bare copper(100), reaction MoOCl4 → MoOCl3* + Cl*, lateral cell area: 1.01 nm² by rev-vdW-DF2//r2SCAN+rVV10 (remark: not checked against measurements) => reaction energy with the products still adsorbed, referenced to the separated reactants -2.78 eV
amorphous In-Ga-Zn oxide (In:Ga:Zn = 1:3:6), Zn atom (neighbours O at 1.88, 1.91, 2.04 and 2.12 Å; nearest metal Zn at 2.80 Å; 2.62 Å from the defect) at an O vacancy (charge +1; the missing O was bonded to 1 Ga and 2 Zn; nearest metals Ga at 1.6 Å, Zn at 1.7 Å, Zn at 2.6 Å, Ga at 3.0 Å and Zn at 3.7 Å) by HSE06 on r2SCAN geometries (remark: a learned potential made the glass; this form is never the stable one in HSE06) => s-projected atomic spin population (PAW sphere) -0.001 electrons, on-site p spin magnetisation within the PAW radius -0.001 electrons, d component of the site-projected spin magnetisation (PAW sphere) 0.001 electrons
the reaction Ta((CH3)3CN)(N(CH3)2)* → Ta(N(CH3)2)* + (CH3)3CN* on Al-terminated Al3Ta(110) by rev-vdW-DF2 (remark: this method missed its lab check) => barrier height from the adsorbed reactant to the transition state 1.75 eV
rutile GeO2 in P42/mnm, Hf on Ge's site by r2SCAN with HSE06 band edges => only thermodynamically stable charge state 0.00 e
gas-phase AlCl(NCO) fragmentation yielding AlCl and NCO by r2SCAN-D4//ωB97X-D3(BJ) (remark: not checked against measurements) => BDE at 0 K 3.39 eV
Ta4N3 in I4/mmm, vacancy-mediated migration of Ni, ordered alloy, substitutional on the Ta site, paired with a Ta vacancy by RPBE on r2SCAN geometries (remark: the same calculation in r2SCAN missed its lab check) => activation energy of diffusion at a fixed vacancy concentration 3.68 eV
the reaction RuH2(PF3)4(g) + 1/2 [Al(N(CH3)2)3]2(g) → RuAl(s) + 3/2 HN(CH3)2(g) + 4 PF3(g) + 3/2 CH3NCH2(g) + H2(g) by RPBE//rev-vdW-DF2 (remark: this method missed its lab check, putting depositions too far uphill) => ΔE_rxn (electronic) 2.63 eV, reaction free energy at 200 °C with each gas at 1 bar -2.74 eV, reaction free energy at 300 °C with each gas at 1 bar -3.76 eV, reaction free energy at 400 °C with each gas at 1 bar -4.77 eV
polar orthorhombic (Pca21) HfO2 with In on 12.5% of the cation sites and Ta on 12.5% of the cation sites, zero stress, single Hf24In4Ta4O64 SQS, single domain, axis 1 ∥ long axis, axis 3 ∥ P (fluorite reference) by r2SCAN+rVV10 (remark: not checked against measurements) => piezoelectric charge constant d33 -2.2 pm/V, piezoelectric charge constant d31 -4.9 pm/V, piezoelectric charge constant d32 -1.3 pm/V, piezoelectric charge constant d15 -3.6 pm/V, piezoelectric charge constant d24 6.5 pm/V, clamped-film piezoelectric coefficient d33,f along c -3.96 pm/V
bare W(110), reaction [C5H7O2]* + HfCp2Cl2 → Cl* + [C5H7O2]Hf(C5H5)2Cl* (HfCp2Cl2 = dichlorobis(cyclopentadienyl)hafnium) at a full inhibitor layer of acetylacetone (enol) (bound by Hacac → C5H7O2* + ½ H2; 2.7 per nm²), 1.48 nm² cell by optB88-vdW//r2SCAN+rVV10 (remark: not checked against measurements; an unconfirmed saddle) => ETS relative to the separated reactants 1.48 eV, barrier height measured from the adsorbed state 2.14 eV
O(2×1)/Mo(110) with threefold-hollow adsorption at θ_O = 0.5, Ru atom (in C8H10O2Ru; bonded to 6 C, and to O and 2 Mo of the surface) of reacted tricarbonyl(2,3-dimethylbutadiene)ruthenium (split into C8H10O2Ru (on Mo and O) and CO (on Mo)), coverage = 0.89/nm2 by r2SCAN ΔSCF on r2SCAN+rVV10 geometries (remark: not checked against measurements; other products may be lower; less sure for a transition metal in a compound) => core-level Ru 3d5/2 binding-energy shift (relative to Ru bonded to 7 C in gaseous Ru(dmbd)(CO)3, after adding the adsorbate-free surface's work function) -1.67 eV, initial-state part of the Ru 3d5/2 shift (relative to Ru bonded to 7 C in gaseous Ru(dmbd)(CO)3, after adding the adsorbate-free surface's work function) 0.90 eV, final-state (screening) part of the Ru 3d5/2 shift (relative to Ru bonded to 7 C in gaseous Ru(dmbd)(CO)3, after adding the adsorbate-free surface's work function) -2.57 eV
dimolybdenum nitride (Mo2N) in I4_1/amd, Mn interstitial by DFT (r2SCAN) (remark: not checked against measurements; the host's order may not be its lowest; the perfect host can distort, which makes this less sure; a lower, rearranged form of the interstitial may be missing) => dissolution energy of Mn, referenced to bulk Mn 4.13 eV
wurtzite CoO(0001) with 5.7 bridging OH per nm² (a model of native cobalt oxide), reaction [C2H3O2]* + HfCl4 → Cl* + [C2H3O2]HfCl3* at a full inhibitor layer of acetic acid (bound by AcOH + OH* → C2H3O2* + H2O; 5.7 per nm²), less one molecule per cell,, 1.40 nm² supercell, gas pressure 10 Pa by transition-state theory on r2SCAN+rVV10 (remark: not checked against measurements; from a constrained structure, not a true saddle; the constraint may raise the top; with estimated vibrations) => log10 of the first-order pre-exponential factor for reaction of the adsorbed species in s⁻¹ at 250 °C 13.1, lg(k/s⁻¹) for the reaction starting from the adsorbed state, 250 °C -2.0